DFT results

Within DFT (r2SCAN), an O atom (bonded to 3 In and 1 Ga; 3.32 Å from the defect) at an O vacancy (charge +2; the missing O was bonded to 2 In and 1 Zn; nearest metals In at 2.2 Å, In at 2.4 Å, Zn at 2.6 Å, Zn at 3.7 Å and Zn at 3.7 Å) in InGaZnO4 in a low-density amorphous state at 5.53 g/cm³ (remark: such values missed their lab check; a learned potential made the glass) is found to have a ¹⁷O C_Q of -2.88 MHz and an asymmetry parameter of the nuclear quadrupole interaction of 0.54.